Calculated properties

low quartz (O2Si), Sn_Si-Sn_Si complex, charge -1, spin 1/2, about C1 symmetry, nucleus: Si with 4 O at 1.59 to 1.62 Å, 4.89 Å from the atom with the most spin
functional: r2SCAN on HSE06 geometries
remark: a lower, rearranged state exists; the isotropic part lacks core polarization
²⁹Si a_iso: -24.0 MHz
b(²⁹Si) (A∥ = a + 2b): -1.45 MHz

beta-N4Si3, Nb_Si center, charge 0, spin 1/2, about Cs symmetry, nucleus: Si with 4 N at 1.70 to 1.73 Å, 3.2 Å from the atom with the most spin
functional: DD-PBE0 on HSE06 geometries
remark: the isotropic part lacks core polarization
²⁹Si a_iso: -29.2 MHz
b(²⁹Si) (A∥ = a + 2b): -2.06 MHz